Q: What does HSE06 on r2SCAN geometries give for an O atom (bonded to 2 In, 1 Ga and 1 Zn; 2.56 Å from the defect) at interstitial H (charge -1; as H on metal; nearest metals Ga at 1.7 Å, Zn at 1.8 Å, Ga at 2.5 Å, In at 2.9 Å and In at 3.2 Å) in amorphous InGaZnO4 (cooled at 3 K/ps) (remark: such values missed their lab check; a learned potential made the glass; usually not the lowest form at this charge)?
A: The ¹⁷O quadrupolar coupling constant C_Q is -1.15 MHz.